Calculated properties

compound & theory & incompressibility [GPa] & lab value \\
\hline
ilmenite cadmium metastannate & DFT-r2SCAN & 152 & CdSnO3 (phase not stated): bulk modulus 185 GPa \\